Simulation summary

We ran DFT-r2SCAN on Cl substituting for P in SrPdP (I41md) (1 in 10) and found that its density of states within about 0.4 eV of the Fermi level is 0.398 states/eV per atom. We ran optPBE-vdW on Al substituting for Ge (site 2 of 5) in Sn6Ge5Si (P3m1) (1 in 15) and found that its density of states within about 0.4 eV of the Fermi level is 0.133 states/eV per atom. When Ca2LaCu4Ga2 (C2/m) is calculated with DFT-HSE06, the density of states within about 0.4 eV of the Fermi level is 0.431 states/eV per atom. When the Ti_Sc defect (site 1 of 3) in MgSc3Pt2 (Pmc21) (1 in 12) is calculated with DFT-HSE06, the density of states within about 0.4 eV of the Fermi level is 0.551 states/eV per atom. We ran DFT-r2SCAN on Na substituting for Ca in SrCaPd4Sn2 (P-6m2) (1 in 4) and found that its density of states within about 0.4 eV of the Fermi level is 0.472 states/eV per atom. We ran r²SCAN+SOC on a neutral Sc-on-Ge antisite in Sc4InGeC2 (P-6m2) (32-atom cell) and found that its density of states within about 0.4 eV of the Fermi level is 0.469 states/eV per atom. We ran DFT-r2SCAN on Pt2CoCu4 (C2/m) and found that its density of states within about 0.4 eV of the Fermi level is 0.452 states/eV per atom, its spin polarisation near the Fermi level is -27.17 % and its largest spin moment on one atom is 2.005 μB. When TiCu5Ag3 (Imm2) is calculated with HSEsol, the density of states within about 0.4 eV of the Fermi level is 0.505 states/eV per atom. When In2AlAs2Sb (C2/m) is calculated with DFT-PBEsol, the density of states within about 0.4 eV of the Fermi level is 0.440 states/eV per atom. When Sr2MgPd3Ge4 (C222) is calculated with DFT-r2SCAN, the density of states within about 0.4 eV of the Fermi level is 0.455 states/eV per atom. We ran v2-sregTM on the neutral Cu_Ni defect (next to 1 Cu and 11 Ni) in Ni8Cu (I4/mmm) (27-atom cell) and found that its density of states within about 0.4 eV of the Fermi level is 1.256 states/eV per atom, its spin polarisation near the Fermi level is -65.63 %, its net spin moment of the cell is 13.08 μB and its largest spin moment on one atom is 0.602 μB. When the neutral Pd_Si defect (next to 4 Co, 4 Pd and 1 Pt) in Co2PtPdSi2 (P4mm) (24-atom cell) is calculated with DFT-PBEsol, the density of states within about 0.4 eV of the Fermi level is 0.891 states/eV per atom, the spin polarisation near the Fermi level is -22.20 %, the net spin moment of the cell is 4.265 μB and the largest spin moment on one atom is 0.808 μB. When a neutral Nb-on-Al antisite in YNb2Al4 (I4/mmm) (28-atom cell) is calculated with HISS (remark: doubtful: the average over energy may be far from the value at the Fermi level itself, and can even change the other way), the density of states within about 0.4 eV of the Fermi level is 0.446 states/eV per atom. We ran WC on the Ge_Al defect (site 1 of 3) in Ru2Ni3PtAl6 (P4/mmm) (8.33% Ge) and found that its density of states within about 0.4 eV of the Fermi level is 0.427 states/eV per atom. When the Zn_Ga defect in HfCuGaAl (Pmmm) (1 in 8) is calculated with rev-vdW-DF2, the density of states within about 0.4 eV of the Fermi level is 0.381 states/eV per atom. We ran r²SCAN+D3(BJ) on the As_Se defect (site 1 of 4) in HfSeTe (P3m1) (1 in 16) and found that its density of states within about 0.4 eV of the Fermi level is 0.175 states/eV per atom. When the neutral v_In defect (next to 4 Au, 3 Sb and 3 Sn) in Au4In3SnSb4 (Cm) (36-atom cell) is calculated with DFT-r2SCAN, the density of states within about 0.4 eV of the Fermi level is 0.357 states/eV per atom. We ran DFT-PBEsol on Co2AgAl4 (R3m) and found that its density of states within about 0.4 eV of the Fermi level is 0.672 states/eV per atom, its spin polarisation near the Fermi level is -28.36 % and its largest spin moment on one atom is 0.926 μB. We ran r²SCAN-L on the F_O defect (site 2 of 3) in Ba2SrTaO6 (P21/c) (1 in 24) and found that its density of states within about 0.4 eV of the Fermi level is 0.864 states/eV per atom. When the Cd_W defect in W (1 in 32) is calculated with DFT-r2SCAN, the density of states within about 0.4 eV of the Fermi level is 0.408 states/eV per atom. When the Co_Si defect in VSi2 (P3212) (1 in 18) is calculated with DFT-HSE06, the density of states within about 0.4 eV of the Fermi level is 0.332 states/eV per atom. When HfZr2Ti4N7 (R3m) is calculated with DFT (LDA), the density of states within about 0.4 eV of the Fermi level is 0.390 states/eV per atom. When the Sn_Ga defect (12-fold site) in AgGa6 (P4/mmm) (1 in 24) is calculated with r²SCAN+SOC, the density of states within about 0.4 eV of the Fermi level is 0.351 states/eV per atom. When the neutral Rh_i defect in Lu4Rh7Ge6 (Im-3m) (34-atom cell) is calculated with DFT-r2SCAN, the density of states within about 0.4 eV of the Fermi level is 0.407 states/eV per atom. When the I_Se defect (site 3 of 5) in Ti3Se5 (P-1) (1 in 20) is calculated with DFT-HSE06, the density of states within about 0.4 eV of the Fermi level is 0.366 states/eV per atom. When Ga substituting for Zn (site 2 of 5) in Ba2CuZn7 (P-4m2) (14.3% Ga) is calculated with HSE12s, the density of states within about 0.4 eV of the Fermi level is 0.526 states/eV per atom. When Hf4ZnGa (P4/mcc) is calculated with vdW-DF3-opt1, the density of states within about 0.4 eV of the Fermi level is 1.077 states/eV per atom. When the neutral Va_N defect (next to 6 Zr) in Zr2VCN2 (P3m1) (24-atom cell) is calculated with rSCAN (remark: doubtful: the cells may be in different spin or electronic states, so their differences needn't come from the stated change), the density of states within about 0.4 eV of the Fermi level is 0.372 states/eV per atom. We ran DFT-r2SCAN on the Au_Rh defect in ScTiRh (P4/nmm) (1 in 8) and found that its density of states within about 0.4 eV of the Fermi level is 0.867 states/eV per atom. We ran vdW-DF2 on the Mo_Fe defect (site 1 of 3) in Fe3Co5 (P4mm) (1 in 12) and found that its density of states within about 0.4 eV of the Fermi level is 1.224 states/eV per atom, its spin polarisation near the Fermi level is -56.21 %, its net spin moment of the cell is 59.51 μB and its largest spin moment on one atom is 2.694 μB. When ordered CaIn0.5Ga1.5Al2 (P-4m2) is calculated with TASK, the density of states within about 0.4 eV of the Fermi level is 0.188 states/eV per atom. We ran DFT-PBEsol on F substituting for O (site 7 of 8) in CaLa3Ti4O12 (Pm) (1 in 24) and found that its density of states within about 0.4 eV of the Fermi level is 0.418 states/eV per atom.